[HSEsol] NaAuBe2As2 (P-3m1, #164): theoretical VBM–CBM gap = 0.28 eV
[r²SCAN] YAu2 (I4/mmm, #139): crystal density = 12.81 g cm⁻³, energy above the lowest-energy combination of other phases = -79 meV/atom, cohesive energy of the solid = 4.57 eV atom⁻¹, density of states at the Fermi level = 0.35 per eV per atom